First-principles data

[r2SCAN] MoP (molybdenum phosphide) in P-6m2, No. 187, N at a vacancy trap on the P sublattice, N next to 6 Mo: N LVM energy (lowest of 3 modes, fixed host) = 22 meV, second-lowest of the three local vibrational mode energies of N (host atoms fixed) = 46 meV, highest vibrational mode energy ħω of N (host atoms fixed) = 46 meV